Computed values

LaTaO4 (Cmc21)
functional: DFT (r2SCAN)
maximum thickness-shear-mode (TSM) coupling coefficient k²: 7.3 %
highest transverse thin-film piezoelectric coefficient e31,f: 2.13 C/m2
largest piezoelectric energy harvesting (PEH) figure of merit: 17.5 GPa

Ti4P3 (I-43d)
functional: DFT (r2SCAN)
ħΩ_p: 3.1 eV
RMS Fermi speed: 0.30 ×10⁶ m/s
N(EF) for both spins: 0.57 per eV per atom
λ: 0.60
electron-phonon coupling parameter for transport: 0.59
phonon energy at which the cumulative transport electron-phonon coupling reaches half its total: 26 meV

chalcopyrite ZnGeP2, electrons
functional: r2SCAN + SOC
S (600 K, doping 1e+18 cm⁻³): -622 uV/K
S (600 K, doping 1e+19 cm⁻³): -426 uV/K
S (600 K, doping 1e+20 cm⁻³): -241 uV/K
S (600 K, doping 1e+21 cm⁻³): -110 uV/K

Sc2MgGa2 (P4/mbm), Mg 2p core level, reference: magnesium, in space group 194
functional: DFT (r2SCAN)
binding energy with respect to EF: 48.90 eV
core-level ΔEb: -0.60 eV
initial-state CLS: -0.85 eV
final-state contribution to the CLS: 0.25 eV

MoSeS (P-6m2)
functional: r2SCAN+rVV10 and r2SCAN
elastic constant C11: 209 GPa
elastic constant C12: 52.7 GPa
elastic constant C13: 10.9 GPa
elastic constant C33: 48.5 GPa
elastic constant C44: 15.7 GPa

Ca2Hf3S8 (C2/m), calculated at 600 K
functional: DFT (r2SCAN)
median mean free path of heat-carrying phonons: 31 nm
κ-weighted median phonon speed: 2.3 km s⁻¹
median lifetime of the phonons responsible for heat conduction: 13 ps

ordered AlSb0.5P0.5 (I-42d)
functional: r2SCAN+rVV10 and r2SCAN
dimensionless Fröhlich hole–phonon coupling constant: 0.229
h⁺ polaron binding energy: 12 meV
averaged LO-phonon energy ELO: 52 meV

ordered AuGaSe0.5S1.5 (C2)
functional: DFT (r2SCAN)
NLO coefficient d_powder: 25.2 pm/V
d_max for E(2ω) ∥ E(ω): 42.7 pm/V
Miller δ: 0.089 pm/V

Sr4SnTe5 (I4/mmm), holes
functional: r2SCAN + SOC
remark: The undoped crystal's own electrons and holes change the coefficient by 10 μV/K or more up to 10¹⁸ per cm³ at 900 K, and the second set's often at heavier doping and lower temperature too. Those values hang on the gap, and on giving electrons and holes the same relaxation time. r2SCAN usually makes a gap too narrow. HSE06 gives these bands a gap of 1.08 eV
peak thermoelectric power factor per relaxation time at 300 K: 22 ×10¹⁰ W/(m K² s)
peak thermoelectric power factor per relaxation time at 600 K: 34 ×10¹⁰ W/(m K² s)
peak thermoelectric power factor per relaxation time at 900 K: 43 ×10¹⁰ W/(m K² s)

Y3RuO7 (Amm2)
functional: DFT (r2SCAN)
largest phonon frequency in the Brillouin zone: 816 cm-1
mean vibrational frequency: 337 cm-1
equivalent Debye temperature for the first phonon frequency moment: 646 K
max. phononic bandgap width: 0 cm-1
ZPVE: 62.6 meV atom⁻¹
heat capacity per unit mass at constant volume and 298 K: 0.449 J/(g K)

Cu2ZnSnSe4 (I-42m), calculated at 300 K
functional: DFT (r2SCAN)
percentage ratio of third-order to harmonic forces under classical thermal sampling: 22
100 × τ_4ph⁻¹/τ_total⁻¹ for heat-carrying modes: 16
percentage of κ_lat carried by phonon coherences: 2

Sr3TiO5 (I4/mcm), holes
functional: r2SCAN + SOC
peak thermoelectric power factor per relaxation time at 300 K: 44 ×10¹⁰ W/(m K² s)
peak thermoelectric power factor per relaxation time at 600 K: 65 ×10¹⁰ W/(m K² s)
peak thermoelectric power factor per relaxation time at 900 K: 74 ×10¹⁰ W/(m K² s)

ZnCo3O7 (R-3)
functional: r2SCAN+U
Zn phonon band center: 184 cm-1
Co phonon band center: 351 cm-1
O phonon band center: 504 cm-1

Sr2Cu(OH)6 (P21/c)
functional: DFT (r2SCAN)
rms atomic displacement of strontium per Cartesian direction at 0 K: 0.042 Å
rms atomic displacement of copper per Cartesian direction at 0 K: 0.043 Å
rms atomic displacement of oxygen per Cartesian direction at 0 K: 0.066 Å
rms atomic displacement of hydrogen per Cartesian direction at 0 K: 0.132 Å

Sr2CaS3 (Immm)
functional: r2SCAN and r2SCAN+rVV10
static dielectric constant κ: 11

ordered BeSn0.5Si0.5P2 (I-4)
functional: DFT (r2SCAN)
hole Fröhlich coupling constant: 0.17
electron Fröhlich coupling constant: 0.17